According to vdW-DF-C09, InGaAsBi [Cm] (on the lattice of InGaAsSb) (remark: doubtful) has a density of states within about 0.2 eV of the Fermi level of 0.047 states/eV per atom.

At the LAK level, NbN [Fm-3m, cubic] shows a density of states within about 0.2 eV of the Fermi level of 0.474 states/eV per atom and a mean Fermi velocity of 8.449 10⁵ m/s.

According to GGA-PBEsol, LiNiOS [R3m] (at 4 GPa) has a density of states within about 0.2 eV of the Fermi level of 0.551 states/eV per atom and a mean Fermi velocity of 2.844 10⁵ m/s.

According to PBE+D3(BJ), 3R-NbSe2 [R3m, rhombohedral] has a density of states within about 0.2 eV of the Fermi level of 0.865 states/eV per atom and a mean Fermi velocity of 2.631 10⁵ m/s.

According to r²SCAN, Ni2NCl [P-4m2, tetragonal] has a density of states within about 0.2 eV of the Fermi level of 0.359 states/eV per atom and a mean Fermi velocity of 1.364 10⁵ m/s.

According to GGA-PBEsol, NbTa2TiC4 [Cm, monoclinic] (biaxial ε_∥ = +1.5%, (010) plane) has a density of states within about 0.2 eV of the Fermi level of 0.320 states/eV per atom, an energy relative to the unstrained cell of 9.550 meV/atom and a mean in-plane stress, positive in tension of 9.682 GPa.

According to r²SCAN, Al2GaLaSb4 [Cm, monoclinic] has a density of states within about 0.2 eV of the Fermi level of 0.060 states/eV per atom.

At the r²SCAN level, rock-salt ThC [Fm-3m] shows a density of states within about 0.2 eV of the Fermi level of 0.394 states/eV per atom, a mean Fermi velocity of 4.326 10⁵ m/s, a shear modulus (Hill average) of 77.36 GPa, a Young's modulus (Hill average) of 195.6 GPa, an elastic constant C11 of 227.1 GPa and an elastic constant C12 of 93.75 GPa.